First-principles data

Calculations on the reaction Ga(C2H5)3(g) → Ga(C2H5)2* + C2H5* (dissociative adsorption; Ga(C2H5)2 goes to the N atom and C2H5 to the Al atom) at two bonded surface atoms (bare Al and bare N) on clean AlN(11-20) surface (1.07 nm² cell) with r2SCAN+rVV10 yield a saddle-point distance R(Ga···N) of the bond formed in the reaction of 1.92 Å, a saddle-point distance R(C···Al) of the bond formed in the reaction of 2.13 Å and a TS bond length of the scissile Ga-C bond of 2.39 Å.